Calculations on TiC in P63/mmc with HSE06 (remark: doubtful: it includes the strain energy of another functional's geometry) yield an energy relative to the rocksalt structure of 474.2 meV/atom.